DFT results

PBE0@PBE gives tetragonal ZrSi3O8 (P-4m2) (constrained to the GeSi3O8 lattice) a calculated band gap of 7.28 eV. WC predicts that ScCo3B2 (P6/mmm) has a calculated band gap of 0.00 eV. B3LYP gives monoclinic ordered In0.25Al0.75As (Pm) (constrained to the GaAl3As4 lattice) a calculated band gap of 2.50 eV. r2SCAN gives a sheet of GeSe2 a calculated band gap of 0.17 eV.